{"formula": "LaAuAg", "sg": "No. 107", "case": "constrained to the HfAuAg lattice", "xc": "PBEsol+SOC", "average DOS within approximately ±0.2 eV of the Fermi level [states/eV per atom]": 0.415}
{"formula": "HfCrN", "sg": "No. 129", "case": "+2% uniaxial deformation along [001]", "xc": "r2SCAN+rVV10", "average DOS within approximately ±0.2 eV of the Fermi level [states/eV per atom]": 0.454, "total energy per atom referenced to zero strain [meV atom⁻¹]": 4.966, "applied uniaxial stress (σ > 0 for tension) [GPa]": 7.226}
{"formula": "ordered Ta0.5Nb0.5", "sg": "No. 25", "xc": "HSE06", "average DOS within approximately ±0.2 eV of the Fermi level [states/eV per atom]": 1.133}
{"formula": "ordered In0.5Ga0.5As0.5Sb0.5", "sg": "No. 59", "case": "constrained to the InAlAsSb lattice", "xc": "WC", "remark": "doubtful", "average DOS within approximately ±0.2 eV of the Fermi level [states/eV per atom]": 0.417}
{"formula": "HgCu5", "sg": "P-62m", "xc": "r2SCAN", "average DOS within approximately ±0.2 eV of the Fermi level [states/eV per atom]": 0.275}
{"formula": "Hf2Zr4RuSn2", "sg": "No. 38", "xc": "HSE06", "average DOS within approximately ±0.2 eV of the Fermi level [states/eV per atom]": 0.727}
{"formula": "MoP2", "sg": "No. 36", "case": "+1.5% [100] uniaxial strain, lateral dimensions fixed", "xc": "PBEsol", "average DOS within approximately ±0.2 eV of the Fermi level [states/eV per atom]": 0.175, "total energy per atom referenced to zero strain [meV atom⁻¹]": 3.173, "applied uniaxial stress (σ > 0 for tension) [GPa]": 4.671}
{"formula": "NbC", "sg": "No. 187", "xc": "HISS", "average DOS within approximately ±0.2 eV of the Fermi level [states/eV per atom]": 0.638, "average electron speed at the Fermi level [10⁵ m/s]": 4.287, "VRH shear modulus G [GPa]": 114.7, "VRH Young's modulus [GPa]": 306.1, "total energy with respect to the NaCl-type structure [meV atom⁻¹]": 518.0, "Poisson's ratio (Voigt–Reuss–Hill average)": 0.335, "experimental value": "NbC (B1, Fm-3m): shear modulus 188 GPa (300 K); NbC (Fm-3m): Young's modulus 580 GPa; NbC (fcc, Fm-3m): Poisson's ratio 0.21"}
{"formula": "ZrAu4", "sg": "I4/m", "case": "+2% biaxial strain in the (001) plane", "xc": "HSEsol+SOC", "average DOS within approximately ±0.2 eV of the Fermi level [states/eV per atom]": 0.168, "total energy per atom referenced to zero strain [meV atom⁻¹]": 2.907, "average in-plane normal stress (+ tensile, − compressive) [GPa]": 1.263}
{"formula": "B8 AlAs", "case": "+1% biaxial strain parallel to (0001)", "xc": "r2SCAN", "average DOS within approximately ±0.2 eV of the Fermi level [states/eV per atom]": 0.136, "total energy per atom referenced to zero strain [meV atom⁻¹]": 1.978, "average in-plane normal stress (+ tensile, − compressive) [GPa]": 1.839}
{"formula": "Ba2CuO2F2", "sg": "I4/mmm", "case": "at 2 GPa", "xc": "r2SCAN", "average DOS within approximately ±0.2 eV of the Fermi level [states/eV per atom]": 0.104}
{"formula": "Ir3Pt4", "sg": "Imm2", "xc": "PBEsol", "average DOS within approximately ±0.2 eV of the Fermi level [states/eV per atom]": 1.396}
{"formula": "ordered HgS0.4Se0.4Te0.2", "sg": "No. 12", "xc": "PBEsol", "average DOS within approximately ±0.2 eV of the Fermi level [states/eV per atom]": 0.391}
{"formula": "Rh2Sn3Pb", "sg": "No. 42", "xc": "rMS-RPBEl", "average DOS within approximately ±0.2 eV of the Fermi level [states/eV per atom]": 0.405}
{"formula": "HfZrTaSe6", "sg": "No. 146", "xc": "rev-vdW-DF2", "average DOS within approximately ±0.2 eV of the Fermi level [states/eV per atom]": 0.400}
{"formula": "Hf3SSeTe4", "sg": "No. 156", "case": "-0.8% biaxial strain parallel to (0001)", "xc": "r2SCAN+D3(BJ)", "average DOS within approximately ±0.2 eV of the Fermi level [states/eV per atom]": 0.162, "total energy per atom referenced to zero strain [meV atom⁻¹]": 1.507, "average in-plane normal stress (+ tensile, − compressive) [GPa]": -0.869}
{"formula": "ordered Cd2PdGa0.5Al0.5", "sg": "No. 187", "case": "-1.2% biaxial strain parallel to (0001)", "xc": "HSE06", "average DOS within approximately ±0.2 eV of the Fermi level [states/eV per atom]": 0.176}
{"formula": "Sr2Fe2BiPN", "sg": "No. 8", "xc": "PBEsol", "average DOS within approximately ±0.2 eV of the Fermi level [states/eV per atom]": 0.602, "spin polarization near the Fermi level [%]": -4.51, "highest spin magnetic moment among all atomic sites [μB]": 1.351}
{"formula": "Hf6Bi2As", "sg": "No. 189", "case": "constrained to the Hf6Sb2As lattice", "xc": "PBEsol", "average DOS within approximately ±0.2 eV of the Fermi level [states/eV per atom]": 0.685, "VRH shear modulus G [GPa]": 52.70, "VRH Young's modulus [GPa]": 140.9, "elastic stiffness coefficient c11 [GPa]": 209.5, "elastic stiffness coefficient c12 [GPa]": 125.0, "elastic stiffness coefficient c13 [GPa]": 111.5}
{"formula": "PtF2", "sg": "P42/mnm", "case": "on the lattice of NiF2", "xc": "r2SCAN", "remark": "doubtful: a missing or small moment may come from starting with too little spin, or none", "average DOS within approximately ±0.2 eV of the Fermi level [states/eV per atom]": 0.587}
{"formula": "TmAgSe2", "sg": "No. 113", "xc": "MS-B86bl", "average DOS within approximately ±0.2 eV of the Fermi level [states/eV per atom]": 0.891, "spin polarization near the Fermi level [%]": -75.89, "highest spin magnetic moment among all atomic sites [μB]": 1.642}
{"formula": "MnAgCuAl", "sg": "F-43m", "xc": "HSE06", "average DOS within approximately ±0.2 eV of the Fermi level [states/eV per atom]": 0.264, "spin polarization near the Fermi level [%]": -20.75, "highest spin magnetic moment among all atomic sites [μB]": 4.173}
{"formula": "Pd6IrPt", "sg": "No. 123", "xc": "HSEsol", "average DOS within approximately ±0.2 eV of the Fermi level [states/eV per atom]": 0.854}
{"formula": "L21 MnCo2Sn", "xc": "OFR2", "average DOS within approximately ±0.2 eV of the Fermi level [states/eV per atom]": 0.340, "average electron speed at the Fermi level [10⁵ m/s]": 5.292, "spin polarization near the Fermi level [%]": 74.43, "highest spin magnetic moment among all atomic sites [μB]": 3.229, "experimental value": "ordered moment 3.6 μB (L2_1, for Mn)"}
{"formula": "WIrO4", "sg": "No. 65", "xc": "LDA", "average DOS within approximately ±0.2 eV of the Fermi level [states/eV per atom]": 0.270}
{"formula": "Ba4Pt2AuZn", "sg": "No. 187", "xc": "LDA", "average DOS within approximately ±0.2 eV of the Fermi level [states/eV per atom]": 0.741}
{"formula": "V3Cu", "sg": "No. 221", "case": "constrained to the V3Au lattice", "xc": "LDA", "average DOS within approximately ±0.2 eV of the Fermi level [states/eV per atom]": 1.777, "average electron speed at the Fermi level [10⁵ m/s]": 2.148}
{"formula": "Ta2Al3", "sg": "No. 63", "case": "15 GPa", "xc": "r2SCAN", "average DOS within approximately ±0.2 eV of the Fermi level [states/eV per atom]": 0.522}
{"formula": "Nb2Ti3Mo4", "sg": "No. 164", "xc": "HISS", "average DOS within approximately ±0.2 eV of the Fermi level [states/eV per atom]": 0.745}
{"formula": "ScMnC2", "sg": "No. 129", "xc": "mBEEF", "average DOS within approximately ±0.2 eV of the Fermi level [states/eV per atom]": 0.339, "spin polarization near the Fermi level [%]": -30.75, "highest spin magnetic moment among all atomic sites [μB]": 2.248}
{"formula": "NbPd3Pt5", "sg": "No. 44", "xc": "BLYP", "remark": "doubtful: the average over energy may be far from the value at the Fermi level itself, and can even change the other way", "average DOS within approximately ±0.2 eV of the Fermi level [states/eV per atom]": 0.841}
{"formula": "Ti2Nb2B3", "sg": "No. 166", "case": "constrained to the Ti2Nb2C3 lattice", "xc": "PBEsol", "average DOS within approximately ±0.2 eV of the Fermi level [states/eV per atom]": 0.713}